Calculated properties

HSE predicts that C$_{2}$H$_{8}$Br$_{3}$CuNO in P-1 has a calculated band gap of 2.24 eV. r²SCAN predicts that Sc4Os7Ge6 in Im-3m has a quadrupole coupling size (Ge) of 14.8 MHz and a highest NQR line (Ge) of 2.47 MHz.